Calculated properties

Mg3NiO4 (I4/mmm, No. 139), (100) face by the study of adsorption in HSE06 (starting from r2SCAN's structures) => H2O adsorption energy (HSE06) -0.47 eV, NH3 adsorption energy (HSE06) -0.47 eV, HSE06 adsorption energy difference (H2O minus NH3) 0.00 eV
rocksalt NiO, (100) face, slab: large by the study of adsorption in HSE06 (starting from r2SCAN's structures) => H2O adsorption energy (HSE06) -0.42 eV, NH3 adsorption energy (HSE06) -0.56 eV, HSE06 adsorption energy difference (H2O minus NH3) 0.13 eV